Simulation summary

compound & symmetry & system & theory & result \\
\hline
sulvanite-type Cu3VSe4 & - & - & AM05 & computed band gap 0.83 eV \\
tetragonal Pt2Co2SiGe & P4mm & Ga substitutional on Si (Ga_Si), 1 in 4 & AM05 & density of states within about 0.4 eV of the Fermi level 0.962 states/eV per atom; spin polarisation near the Fermi level -40.12 %; net spin moment of the cell 4.831 μB; largest spin moment on one atom 0.935 μB \\